Calculated properties

At the r2SCAN+rVV10 level, a neutral selenium vacancy defect in orthorhombic Ta₂Pt₃Se₈ (Pbam) (Se-rich) shows a ΔEf of 2.42 eV.
According to HSE06 hybrid DFT, triclinic Zn₈In₇BP₈S₈ (P1) has a magnetic moment of 0.00 μB/atom.